DFT results

We ran DFT-PBEsol on Ti4O5 in I4/m and found that its volume is 9.8 Å³/atom. We ran DFT-PBEsol on InNi3Sn2 in P6/mmm (+3% biaxial strain in the (0001) plane) and found that its volume is 17.5 Å³/atom.